Calculated properties

crystal & symmetry & method & result \\
\hline
monoclinic PuU$_{2}$Ca$_{3}$N$_{6}$ & C2/m & r²SCAN & DOS(E$_{F}$) (with SOC) 0.49 per eV per atom \\
monoclinic Au$_{3}$In$_{2}$Sn$_{2}$ & C2/m & r²SCAN & shortest Au–Sn bond length 2.74 Å; shortest Au–In bond length 2.79 Å \\
Pd2Pt5In & Pbam & r²SCAN & DOS at E$_{F}$ 1.15 per eV per atom \\
Ba2Cu3Zn & Fmmm & r²SCAN & mean Ba Bader volume 28.7 Å³; mean Cu Bader volume 23.8 Å³; mean Zn Bader volume 24.2 Å³ \\
orthorhombic Zn$_{2}$VO$_{4}$ & Imma & r2SCAN+U & average Bader charge of Zn 1.36 e; average Bader charge of V 2.21 e; average Bader charge of O -1.24 e \\
C9H13Cl2N3O & P-1 & r2SCAN+rVV10 & distance to the convex hull 202 meV atom⁻¹; cohesive energy E$_{c}$ 4.54 eV per atom; ρ 1.57 g/cc \\
monoclinic InUI$_{6}$ & C2/m & r2SCAN+rVV10 & DOS at E$_{F}$ 0.29 per eV per atom \\
tetragonal Hf$_{2}$CoNi & P4/mmm & r²SCAN & formation energy per atom -0.38 eV per atom \\
HfTi2Ni3PdAs4 & Pm & r²SCAN & DOS at E$_{F}$ 0.15 per eV per atom \\
monoclinic Cu$_{3}$Te$_{4}$ & C2/m & r2SCAN+rVV10 & interband ε$_{2}$ at 0.5 eV 57; interband ε$_{2}$ at 0.75 eV 42; interband ε$_{2}$ at 1 eV 31; interband ε$_{2}$ at 1.25 eV 23; interband ε$_{2}$ at 1.5 eV 19; interband ε$_{2}$ at 2 eV 11 \\
rhombohedral KBaAu$_{3}$H$_{6}$ & R3 & r²SCAN & energy offset between the first and second valence bands 0.00 eV \\
monoclinic ordered Cs$_{3}$AuBr$_{1.5}$Cl$_{0.5}$ & C2/m & HSE06 & theoretical E$_{g}$ (direct) 3.88 eV; theoretical band gap with SOC 3.74 eV; theoretical minimum vertical band gap in the presence of SOC 3.84 eV \\
orthorhombic WCrB & Pnma & r²SCAN & DOS(E$_{F}$) (with SOC) 0.60 per eV per atom; atomisation energy per atom including spin-orbit effects 6.04 eV per atom \\
monoclinic Ba$_{4}$CaPu$_{3}$O$_{12}$ & C2/m & r2SCAN+U & magnetic moment per atom 0.20 Bohr magnetons per atom \\
orthorhombic ScZrAu$_{6}$ & Pmm2 & r²SCAN & DOS(E$_{F}$) (with SOC) 0.38 per eV per atom \\
hexagonal InGa$_{4}$Bi & P6/mmm & r²SCAN & unsigned quadrupole coupling constant (QCC) of Ga 38.9 MHz; highest NQR transition frequency for Ga 19.4 MHz; Bi-site V$_{zz}$ 4.54 ×10²¹ V/m²; η$_{Q}$(Bi) 0.00; unsigned quadrupole coupling constant (QCC) of Bi 46.3 MHz; highest NQR transition frequency for Bi 7.72 MHz \\